Calculated properties

At the LDA level, monoclinic Sc2Pd3Au4 (C2/m) shows a DOS within ~0.4 eV of EF of 0.456 states/eV per atom. According to LDA, a (010) slab of monoclinic Ca3Ga4Al2 (C2/m) (thickness t = 6.6 Å) (remark: doubtful: it includes the strain energy of another functional's geometry) has a surface energy of 1.13 J m-2. According to PET-MAD-S 1.6 (machine-learned potential), monoclinic Mg4Ag5AuInHg (P2/m) has a polycrystalline shear wave velocity of 1.535 km s⁻¹ and a Debye temperature derived from elastic moduli of 195.4 K. At the optB88-vdW level, neutral interstitial F (F_i) in trigonal Hf4TaSe10 (P-3m1) (calculated in a cell of 45 atoms) shows a DOS within ~0.4 eV of EF of 0.239 states/eV per atom. According to vdW-DF2, a (010) slab of monoclinic Ca2Cu2Si (C2/c) (thickness t = 11.0 Å) has a computed electronic band gap of 0.00 eV. At the r²SCAN level, a (110) slab of tetragonal Mo4Cr (I4/m) (thickness t = 9.7 Å) shows a DOS within ~0.2 eV of EF of 0.857 states/eV per atom. According to GGA-PBEsol, MnPt4Co2Ni2 (Immm) has a V/N of 12.9 Å³ per atom. At the HSE level, a (0001) slab of rhombohedral Ti2Mo5 (R-3m) (thickness t = 19.1 Å) shows an electron work function of 3.97 eV. At the AM05 level, a neutral Zn-on-Cd antisite in MgCdZnO3 (C2/m) (36-atom cell, from the pure elements) (remark: doubtful: it includes the strain energy of another functional's geometry) shows a formation energy of -0.71 eV. At the GGA-PBEsol level, orthorhombic MnGa6 (Cmcm) shows a unit cell dimension a of 7.469 Å, a b lattice parameter of 6.452 Å and a c of 8.880 Å. According to r2SCAN+rVV10, a (100) slab of orthorhombic YCoSn (Pnma) (thickness t = 14.4 Å) has a DOS within ~0.2 eV of EF of 0.642 states/eV per atom. At the r²SCAN level, Fe incorporated on the Cu sublattice (Fe_Cu) in tetragonal Hf4CuZn (P4/mmm) (1/4 substitution) shows a DOS within ~0.4 eV of EF of 0.604 states/eV per atom, a spin polarisation near the Fermi level of -3.78 %, a total spin magnetic moment of the cell of 0.659 μ_B and a largest atomic spin magnetic moment of 1.652 μ_B.